First-principles data

| Crystal | Symmetry | System | Functional | Volume per atom [Å³/atom] |
|---|---|---|---|---|
| CdHgZnTe<sub>3</sub> | P3m1 | - | PBE | 34.1 |
| Mg<sub>2</sub>CdZn<sub>2</sub>O<sub>5</sub> | R3m | +1.5% uniaxial strain along [0001] | PBEsol | 12.7 |
| pyrochlore Os<sub>2</sub>Hg<sub>2</sub>O<sub>7</sub> | - | - | MACE-MPA-0 (machine-learned potential) | 12.8 |
| Ga<sub>7</sub>InP<sub>8</sub> | P3m1 | - | GFN1-xTB (tight binding) | 22.8 |